Calculated properties

At the r²SCAN level, Rh at the Ni position (Rh_Ni) in perovskite LaNiO3 in R-3c (x_Rh = 25%) (remark: doubtful) shows a mean density of states in a window of roughly ±0.4 eV centred on E_F of 0.308 states/eV per atom, a spin polarization near the Fermi level of 56.81 % and a total magnetization of the cell of 3 Bohr magnetons. According to TM, Cl substituting for B in IrB in P-6m2 (1 in 18) has a mean density of states in a window of roughly ±0.4 eV centred on E_F of 0.327 states/eV per atom. At the r2SCAN+SOC level, a neutral Rh vacancy in Rh6In3B2Sn2 in P-62m (26-atom cell) shows a mean density of states in a window of roughly ±0.4 eV centred on E_F of 0.348 states/eV per atom. According to HSE, the Nb-V-Rh-In compound NbVRh2In in I4mm (remark: doubtful: the average over energy may be far from the value at the Fermi level itself, and can even change the other way) has a mean density of states in a window of roughly ±0.4 eV centred on E_F of 0.448 states/eV per atom.